Relaxed structures from a DFT study of Cl on C's site next to N on C's site in SiC (P63mc); 4H polytype, on the hexagonal site of C and the hexagonal site of C

They can include metastable forms, forms that only their symmetry keeps from distorting, and reference structures, such as a clean host or a free molecule. Many lattices were held, and may come from another functional. Learned potentials proposed many of the starting structures, and made any amorphous part.

A supercell with the defect (78 C, 1 Cl, 1 N and 80 Si atoms, charge +1, net moment 1 μB), relaxed in HSE06:
160
Lattice="-6.1558 10.6622 0 7.6948 -2.6655 -10.0772 -12.3116 -5.3311 0" pbc="T T T"
Si -3.032 -5.361 -10.075
Si 1.553 -2.586 -10.072
Si 4.654 -2.618 -10.076
Si 0.012 0 -10.062
Si -10.728 2.648 -10.066
Si 1.555 2.625 -10.057
Si 0.011 5.334 -10.065
Si 3.027 5.258 -10.069
Si -3.064 5.655 -9.98
Si -7.709 2.415 -9.9
Si -1.067 2.402 -9.879
Si -5.373 2.473 -9.932
C -6.151 -5.331 -8.189
C -3.075 -5.334 -8.19
C -7.696 -2.67 -8.186
C -4.615 -2.663 -8.194
C -1.546 -2.659 -8.197
C 1.537 -2.654 -8.185
C 4.615 -2.66 -8.188
C -9.261 -0.016 -8.174
C -6.177 -0.002 -8.19
C -3.095 0.016 -8.199
C -0.002 -0.015 -8.171
C 3.077 0.002 -8.186
C -10.791 2.656 -8.18
C -4.684 2.686 -8.191
C 1.548 2.66 -8.165
C -6.165 5.314 -8.24
C -3.083 5.349 -8.176
C -0.007 5.327 -8.181
C -7.785 2.627 -8.054
C -1.554 2.674 -8.135
Si -4.616 -6.228 -7.569
Si -6.155 -3.551 -7.573
Si -3.079 -3.554 -7.574
Si -0.01 -3.552 -7.579
Si -7.713 -0.894 -7.557
Si -4.631 -0.882 -7.572
Si -1.547 -0.884 -7.56
Si 4.615 -0.882 -7.563
Si -3.121 1.792 -7.582
Si -7.712 4.426 -7.561
Si -4.643 4.445 -7.567
Si -0.012 7.108 -7.553
Si 1.538 -0.883 -7.538
Si -9.296 1.749 -7.498
Si -6.209 1.765 -7.508
Si 0.014 1.76 -7.544
Si 3.081 1.774 -7.546
Si 1.532 4.425 -7.537
Si -1.538 4.45 -7.544
Si -3.083 7.141 -7.536
C -7.699 -6.227 -5.67
C -3.078 -3.552 -5.676
C -6.156 -3.548 -5.677
C -7.703 -0.876 -5.665
C -4.621 -0.873 -5.675
C -1.541 -0.883 -5.661
C -12.324 1.773 -5.658
C -3.092 1.786 -5.68
C -10.768 4.437 -5.674
C -7.685 4.439 -5.67
C -4.621 4.447 -5.675
C -1.545 4.445 -5.659
C -6.161 7.105 -5.681
C -3.085 7.109 -5.657
C -9.229 -3.559 -5.649
C -10.783 -0.9 -5.644
C 1.548 -0.885 -5.641
C -9.267 1.763 -5.617
C -6.166 1.772 -5.632
C 0.002 1.769 -5.646
Si -6.161 -5.337 -5.097
Si -1.537 -2.659 -5.054
Si -7.696 -2.647 -5.062
Si -4.616 -2.643 -5.092
Si -9.218 5.325 -5.086
Si -9.219 -5.33 -5.017
Si -10.773 -2.677 -5.024
Si -9.247 -0.006 -5.02
Si -6.162 0.006 -5.036
Si -3.077 0.014 -5.05
Si 0.007 0.001 -5.024
Si -10.791 2.662 -5.028
Si -7.71 2.66 -5.036
Si -4.621 2.671 -5.042
Si -1.541 2.664 -5.046
Si -6.154 5.333 -5.045
Si -3.083 5.33 -5.038
Si -0.004 5.327 -5.03
Si -4.625 7.995 -5.039
Si -1.545 7.992 -5.037
C -7.684 -2.619 -3.182
C -4.61 -2.638 -3.177
C -6.145 0.02 -3.151
C -3.066 0.012 -3.154
C -13.859 2.658 -3.153
C -4.61 2.676 -3.156
C -1.532 2.665 -3.153
C -12.307 5.328 -3.198
C -9.216 5.329 -3.176
C -6.155 5.33 -3.157
C -3.079 5.328 -3.152
C -7.69 8.001 -3.158
C -4.623 7.988 -3.155
C -9.179 -5.327 -3.106
C -10.759 -2.679 -3.133
C -12.309 -0.006 -3.145
C -9.234 0.007 -3.137
C 0.027 -0.001 -3.13
C -10.789 2.674 -3.14
C -7.7 2.675 -3.149
Si -10.763 6.23 -2.829
Si -7.632 -4.368 -2.567
Si -10.727 -4.456 -2.485
Si -12.298 -1.786 -2.517
Si -9.232 -1.765 -2.526
Si -3.057 -1.757 -2.538
Si -6.149 -1.741 -2.539
Si -13.849 0.876 -2.519
Si -10.778 0.893 -2.516
Si -7.692 0.9 -2.517
Si -4.603 0.908 -2.524
Si -1.514 0.894 -2.52
Si -15.397 3.534 -2.511
Si -9.24 3.548 -2.528
Si -12.334 3.552 -2.527
Si -6.15 3.553 -2.523
Si -3.069 3.554 -2.52
Si -7.676 6.229 -2.532
Si -4.615 6.21 -2.514
Si -6.147 8.883 -2.516
N -13.486 6.539 -0.865
C -10.664 -4.494 -0.582
C -12.272 -1.8 -0.621
C -9.207 -1.77 -0.634
C -6.125 -1.674 -0.634
C -13.842 0.841 -0.624
C -10.78 0.91 -0.624
C -7.688 0.9 -0.623
C -4.586 0.915 -0.626
C -1.489 0.894 -0.623
C -15.468 3.408 -0.635
C -9.249 3.521 -0.643
C -6.144 3.533 -0.632
C -3.057 3.544 -0.623
C -12.389 3.57 -0.647
Cl -10.736 6.227 -0.621
C -7.644 6.245 -0.642
C -4.619 6.166 -0.619
C -9.204 8.922 -0.631
C -6.16 8.872 -0.62
Si -7.64 -2.595 -0.053
Si -13.824 -2.665 -0.002
Si -12.297 -0.019 -0.006
Si -9.233 0.018 -0.007
Si -13.897 2.601 -0.011
Si -10.815 2.698 -0.006
Si -4.599 2.676 -0.002
Si -3.074 5.308 0
